Simulation summary

GGA-PBEsol predicts that Y2SbO2 (space group I4/mmm) (cell parameters taken from Y2BiO2) (remark: without LO-TO splitting) has an ω_max(Γ) of 531 1/cm.

r²SCAN predicts that BaSrAgGe (space group R3m) has a ρ_calc of 4.283 g cm⁻³, a mean distance to the closest neighbouring atom of 3.005 Å, a cell parameter a of 4.624 Å, a unit-cell edge length c of 25.46 Å and a ⟨dNN⟩ (Ag site, 3-fold coordination) of 2.671 Å.

HSE06 predicts that B2NP (space group P-4m2) has a computed minimum direct band gap of 1.310 eV.

GGA-PBEsol predicts that Hg2ZnSeTe2 (space group Imm2) (ε = -3.6% along [100], all other strain components zero) has a minimum optical phonon frequency ω_min at the Γ point (imaginary modes negative) of 13.06 1/cm.

GGA-PBEsol gives AlSb (aluminium antimonide) (space group P6_3/mmc) ((0001)-plane biaxial strain: -2%) a cell parameter a of 3.989 Å, a unit-cell edge length c of 6.590 Å, a ρ_calc of 5.441 g cm⁻³, a mean distance to the closest neighbouring atom of 2.831 Å, a shortest Sb–neighbor distance in the first coordination shell of 2.831 Å and a distance from Sb to its farthest first-shell neighbor of 2.831 Å. In experiments on unstrained AlSb (zincblende, F-43m), the density is 4.23 g/cm³.

CAM-B3LYP predicts that LaFeF6 (space group Fm-3m) ((110)-plane biaxial strain: -1.6%) has a computed energy gap of 8.45 eV.

r²SCAN gives Ca2Rh3Ni (space group R-3m) (uniaxially strained by +1% along [1-100]) (remark: without LO-TO splitting) an ω_max(Γ) of 255 1/cm.

HSE06 predicts that Ga3AlPSb3 (space group Amm2) has a mean atomic volume of 26.8 Å³ per atom.

HSE12s gives MgAg2Cu (space group I4/mmm) ((110)-plane biaxial strain: +1.2%) a mean atomic volume of 16.9 Å³ per atom.

GGA-PBEsol gives FrRbAg2Te2 (space group P-3m1) (pressurized to 4.5 GPa) (remark: without LO-TO splitting) an ω_max(Γ) of 168 1/cm.

GGA-PBEsol gives PdAuAgSn (space group I-4m2) an elastic stiffness constant C44 of 50.16 GPa.

PBEsol+SOC predicts that FePdCu2 (space group P4mm) has a DOS near EF (about ±0.2 eV) of 0.637 states/eV per atom, a largest on-site spin moment of 2.779 μ_B and a largest orbital moment magnitude on any atom of 0.077 μ_B.

HSE06+BSE gives CdSiN2 (space group I-42d) (pressurized to 5 GPa) a BSE refractive index at 589 nm of 2.353.

LDA predicts that L12 VCo3 (remark: without LO-TO splitting) has an ω_max(Γ) of 287 1/cm.

RS-DDH predicts that ZrRhBi (space group F-43m) ((001)-plane biaxial strain: +1%) has a computed energy gap of 1.16 eV.

HSE12s gives CdSb2 (space group I4_122) (remark: without LO-TO splitting) an ω_max(Γ) of 184 1/cm.